First-principles data

* P-3m1 CaMg2Bi2(0001) on P-4m2 InGaAs2(001) [zincblende (100)], fit 2: r2SCAN+rVV10 work of separation 1.08 J/m², shortest distance across 2.55 Å, interface dipole -0.534 eV
* PbSe(100) with a PbS(100) overlayer: r2SCAN+rVV10 work of separation 0.717 J/m², shortest distance across 2.99 Å, interface dipole 0.0441 eV
* K₂Se₃(010) with a TiN(100) overlayer: r2SCAN+rVV10 shortest distance across 2.64 Å, interface dipole -1.19 eV
* Ta₂Se(001) contact to Bi₂SiO₅(100): r2SCAN+rVV10 with HSE06 band edges (remark: this method failed a lab check: a barrier's change between two metals on one substrate) electron barrier 1.13 eV, hole barrier 2.61 eV
* CuGaO₂(011̄2) covered by rhombohedral GeTe(112̄0): r2SCAN+rVV10 with HSE06 band edges valence offset (film less substrate) 1.39 eV, conduction offset (film less substrate) -0.340 eV
* cubic Ti₃NbC₄ (titanium niobium carbide) (No. 221): DFT-r2SCAN work of adhesion to Cu(001) by r2SCAN 1.93 J/m²
* Bi(011̄2) with a V(100) overlayer: r2SCAN+rVV10 work of separation 2.37 J/m², shortest distance across 2.78 Å, contact potential -0.183 eV
* Si(111) with a MnTe(101̄0) overlayer, coincidence cell 3: r2SCAN+rVV10 shortest distance across 2.52 Å
* Nb₃Lu deposited on a-ZrO₂: DFT-r2SCAN (remark: a learned potential made the glass) work function of the parted electrode 3.26 eV, unrelaxed work of separation 4.09 J/m²
* InP(110) covered by CsGeI₃(112̄0): r2SCAN+rVV10 with HSE06 band edges valence offset (film less substrate) -0.238 eV, conduction offset (film less substrate) -0.552 eV
* trigonal Ba₃ZnNb₂O₉ (barium zinc niobium oxide) (No. 164): DFT-r2SCAN formation energy -3.02 eV per atom
* BaSnO₃(110) covered by Rb₂O(110), coincidence cell 3: r2SCAN+rVV10 with HSE06 band edges valence offset (film less substrate) 2.21 eV, conduction offset (film less substrate) 2.38 eV
* ScOBr on MoTe2: r2SCAN+rVV10 with HSE06 band edges (remark: this method failed a lab check: barrier for holes) hole barrier from the lower sheet into the upper 3.06 eV
* InGaSb₂(112) [zincblende (110)] with a DyH₂(110) overlayer: r2SCAN+rVV10 shortest distance across 2.88 Å, interface dipole -2.33 eV
* trigonal La₂O₃(0001) with a Ti₅Si₄(100) overlayer: r2SCAN+rVV10 (remark: this method failed a lab check: work of separation) work of separation 2.11 J/m²
* KLuS₂(101̄4) with an Ag₂BaS₂(0001) overlayer: r2SCAN+rVV10 work of separation 0.806 J/m², shortest distance across 2.52 Å, interface dipole 0.693 eV
* NiMnSb(111) contact to Bi₂Se₃(0001): r2SCAN+rVV10 with HSE06 band edges (remark: this method failed a lab check: a barrier's change between two metals on one substrate) hole barrier 0.783 eV
* IrTe₂ contact to 1L-MoSSe (S side down): r2SCAN+rVV10 unrelaxed work of separation 0.329 J/m², spacing 3.29 Å, work function of the contact 5.12 eV, change of vacuum level on adding the sheet -0.851 eV
* MoSe₂(0001) covered by zinc-blende BN(110): r2SCAN+rVV10 with HSE06 band edges valence offset (film less substrate) -2.66 eV, conduction offset (film less substrate) 1.74 eV
* B₆P(101̄1) with a Bi(011̄5) overlayer: r2SCAN+rVV10 shortest distance across 2.35 Å, interface dipole -1.87 eV
* In₀.₁₈₇₅Al₀.₆₂₅Ga₀.₁₈₇₅As/In₀.₄₃₇₅Ga₀.₅₆₂₅As₀.₈₁₂₅P₀.₁₈₇₅ grown on GaAs(001): HSE06 + SOC electron barrier from the first layer into the second -0.518 eV, hole barrier from the first layer into the second -0.328 eV, theoretical first layer's gap 1.83 eV, theoretical second layer's gap 0.985 eV
* bilayer with InOCl on top of InSe: r2SCAN+rVV10 with HSE06 band edges (remark: this method failed a lab check: barrier for holes) hole barrier from the lower sheet into the upper 2.24 eV
* Ti₃Ta deposited on a-ZrO₂: DFT-r2SCAN (remark: a learned potential made the glass) work function of the parted electrode 3.69 eV, unrelaxed work of separation 4.51 J/m²
* P-3m1 Ba5Nb4O15(0001) on Pn-3m Cu2O(111): r2SCAN+rVV10 with HSE06 band edges valence offset (film less substrate) -2.74 eV, conduction offset (film less substrate) -0.594 eV
* TiB(001) contact to CdZnTe₂(112) [zincblende (110)]: r2SCAN+rVV10 with HSE06 band edges (remark: this method failed a lab check: a barrier's change between two metals on one substrate) electron barrier 0.433 eV, hole barrier 1.10 eV
* In₂Ge₂O₇(111) with a ScGe(111) overlayer: r2SCAN+rVV10 shortest distance across 1.95 Å, interface dipole -0.571 eV
* MnPS₃(001) with a WB(001) overlayer: r2SCAN+rVV10 shortest distance across 2.07 Å, interface dipole -0.441 eV
* NaNO₃(101̄4) with an Au(111) overlayer, coincidence cell 2: r2SCAN+rVV10 (remark: this method failed a lab check: work of separation) work of separation 0.364 J/m²
* OsP₂(010) covered by CuGaS₂(101), coincidence cell 2: r2SCAN+rVV10 with HSE06 band edges valence offset (film less substrate) 0.0414 eV, conduction offset (film less substrate) 0.848 eV
* LaMg₃(100) contact to SrMoO₄(001): r2SCAN+rVV10 with HSE06 band edges (remark: this method failed a lab check: a barrier's change between two metals on one substrate) electron barrier 0.361 eV, hole barrier 4.82 eV
* ScNiSb(100) covered by LiBr(100): r2SCAN+rVV10 with HSE06 band edges valence offset (film less substrate) -3.93 eV, conduction offset (film less substrate) 1.85 eV
* Pt(001)–ZrO₂(1̄11) (baddeleyite structure) interface: r2SCAN+rVV10 spacing 1.57 Å